Relaxed structures from a DFT study of the etch step (*Ge)2(*GeCl)SiCl + Cl(g) → (*Ge)(*GeCl)SiCl2 + *Ge• (Cl• breaking the Si-Ge back bond, from the Si side) on Si0.5Ge0.5(100)-(2×1), with one Cl on each dimer atom

They can include metastable forms and reference structures, such as a clean host or a free molecule. Learned potentials proposed many of the starting structures, and made any amorphous part.

A slab (Cl9Ge28H16Si28, net moment 1 μB), relaxed in r2SCAN+rVV10 with the first 32 atoms held:
81
Lattice="11.0667 0 0 0 11.0667 0 0 0 27.5" pbc="T T F"
H 3.596 0.844 6.008
H 9.13 0.837 6.005
H 4.705 1.918 6.013
H 10.255 1.961 6.027
H 0.814 3.578 6.035
H 6.37 3.603 6.013
H 1.926 4.693 6.019
H 7.489 4.716 6.039
H 9.122 6.337 6.039
H 3.593 6.367 6
H 4.722 7.495 6.027
H 10.248 7.492 6.04
H 0.82 9.111 6.042
H 6.348 9.117 6.04
H 1.931 10.231 6.012
H 7.464 10.232 6.009
Ge 2.767 0 6.954
Ge 8.3 0 6.954
Si 0 2.767 6.954
Ge 5.533 2.767 6.954
Ge 2.767 5.533 6.954
Si 8.3 5.533 6.954
Si 0 8.3 6.954
Si 5.533 8.3 6.954
Si 1.383 1.383 8.337
Ge 6.917 1.383 8.337
Si 4.15 4.15 8.337
Ge 9.683 4.15 8.337
Si 1.383 6.917 8.337
Si 6.917 6.917 8.337
Ge 4.15 9.683 8.337
Ge 9.683 9.683 8.337
Si 2.726 2.805 9.668
Si 0.049 5.513 9.696
Ge 5.536 5.533 9.718
Ge 2.754 8.28 9.736
Si 8.259 8.301 9.68
Si 5.545 11.049 9.711
Ge 0.002 0.044 9.756
Ge 8.328 2.745 9.781
Ge 4.114 1.385 10.99
Ge 9.661 6.897 10.982
Si 1.37 4.126 11.121
Si 6.932 4.163 11.066
Si 1.399 9.701 11.059
Si 9.715 1.401 11.213
Ge 4.163 6.92 11.211
Ge 6.904 9.664 11.154
Ge 5.53 2.776 12.38
Si 8.282 5.541 12.368
Ge 11.055 8.319 12.361
Si 2.771 11.055 12.377
Si 0.035 2.768 12.561
Ge 2.726 5.492 12.597
Si 5.538 8.307 12.628
Ge 8.339 11.059 12.608
Si 1.426 1.292 13.821
Si 6.975 6.848 13.839
Si 4.103 9.765 13.85
Ge 6.841 1.416 13.925
Ge 9.657 4.232 13.854
Ge 1.291 6.967 13.919
Si 9.774 9.626 13.887
Ge 4.224 4.115 13.957
Si 5.032 0.436 15.128
Ge 3.278 2.168 15.099
Ge 7.775 3.321 15.128
Si 6.064 5.099 15.131
Si 10.546 6.035 15.148
Ge 8.815 7.781 15.086
Ge 2.249 8.876 15.1
Si 0.477 10.601 15.08
Cl 11.017 0.043 16.991
Cl 5.626 5.636 17.045
Cl 11.014 5.522 17.062
Cl 8.26 8.333 17.1
Cl 2.759 8.378 17.136
Cl 5.502 10.997 17.05
Cl 2.63 2.501 17.165
Cl 8.288 2.833 17.166
Cl 2.832 4.622 18.862

A slab (Cl9Ge28H16Si28, net moment 1 μB), relaxed in r2SCAN+rVV10 with the first 32 atoms held:
81
Lattice="11.0667 0 0 0 11.0667 0 0 0 27.5" pbc="T T F"
H 3.596 0.844 6.008
H 9.13 0.837 6.006
H 4.704 1.918 6.013
H 10.255 1.961 6.027
H 0.814 3.578 6.035
H 6.37 3.603 6.013
H 1.926 4.693 6.019
H 7.489 4.716 6.039
H 9.122 6.337 6.039
H 3.593 6.368 6
H 4.722 7.494 6.027
H 10.248 7.492 6.04
H 0.82 9.111 6.042
H 6.348 9.117 6.04
H 1.931 10.231 6.012
H 7.464 10.232 6.009
Ge 2.767 0 6.954
Ge 8.3 0 6.954
Si 0 2.767 6.954
Ge 5.533 2.767 6.954
Ge 2.767 5.533 6.954
Si 8.3 5.533 6.954
Si 0 8.3 6.954
Si 5.533 8.3 6.954
Si 1.383 1.383 8.337
Ge 6.917 1.383 8.337
Si 4.15 4.15 8.337
Ge 9.683 4.15 8.337
Si 1.383 6.917 8.337
Si 6.917 6.917 8.337
Ge 4.15 9.683 8.337
Ge 9.683 9.683 8.337
Si 2.715 2.806 9.662
Si 0.046 5.513 9.701
Ge 5.547 5.528 9.723
Ge 2.76 8.276 9.735
Si 8.258 8.291 9.679
Si 5.547 11.042 9.71
Ge 11.063 0.057 9.757
Ge 8.329 2.75 9.782
Ge 4.101 1.38 10.965
Ge 9.646 6.881 10.993
Si 1.406 9.71 11.038
Si 1.367 4.128 11.127
Si 6.948 4.166 11.083
Si 9.715 1.423 11.226
Ge 4.174 6.921 11.214
Ge 6.907 9.648 11.154
Ge 5.51 2.772 12.343
Ge 11.037 8.337 12.325
Si 8.298 5.526 12.428
Si 2.767 11.055 12.364
Si 0.035 2.79 12.6
Ge 2.726 5.491 12.596
Ge 8.332 11.062 12.589
Si 5.557 8.286 12.65
Si 1.447 1.307 13.82
Si 4.092 9.747 13.825
Ge 6.787 1.381 13.865
Ge 4.23 4.107 13.934
Si 7.005 6.837 13.905
Ge 1.245 6.968 13.864
Si 9.804 9.664 13.856
Ge 9.654 4.228 13.958
Si 4.99 0.425 15.11
Ge 3.284 2.181 15.101
Ge 7.721 3.22 15.131
Ge 8.842 7.889 15.115
Ge 2.231 8.861 15.069
Si 0.505 10.616 15.068
Si 6.05 5.064 15.167
Si 10.225 5.88 15.649
Cl 0.988 5.557 16.583
Cl 8.066 8.765 16.939
Cl 0.023 0.041 16.993
Cl 8.149 2.304 17.047
Cl 5.429 5.588 17.046
Cl 2.812 8.477 17.115
Cl 5.393 11.023 17.053
Cl 2.779 2.584 17.164
Cl 8.988 5.453 17.274
